First-principles data

bare (010) β-Ga<sub>2</sub>O<sub>3</sub>, Cl atom (in Cl3Zr; bonded to Zr, and to Ga of the surface; one of 2 alike) of reacted ZrCl4 (split into Cl3Zr (on Ga and O) and Cl (on Ga)), coverage 0.73 per nm² / r2SCAN ΔSCF on r2SCAN+rVV10 geometries (remark: not checked against measurements; the surface is metastable, as it has a lower form; other products may be lower) / Cl 2p3/2 core-level shift (CLS) from the line of Cl bound to Zr in gas-phase ZrCl<sub>4</sub> -1.33 eV / Cl 2p3/2 BE shift, initial-state part (reference: Cl bonded to Zr in gas-phase ZrCl<sub>4</sub>) -0.23 eV / final-state contribution to the Cl 2p3/2 core-level shift relative to Cl bonded to Zr in gas-phase ZrCl<sub>4</sub> -1.10 eV